Calculated properties

Within RPBE ΔSCF on r²SCAN+rVV10 geometries, a surface Ir atom (bonded to 9 Ir, and to Al of the adsorbate; 1.2 Å below the adsorbate-free surface's top heavy atom) beside reacted AlMeCl2 (split into AlCl2 (on Ir and O) and CH3 (on O)) on 0.25 ML O(fcc)/Ir(111)-(2×2) (surface coverage 0.98 nm⁻²) (remark: its lab check passed, but had no case like this; other products may be lower) is found to have an Ir 4f7/2 binding energy (referenced to the Fermi level, calibrated to one measured line) of 60.45 eV and an Ir 4f7/2 relative binding energy (substrate line set to zero) of -0.36 eV.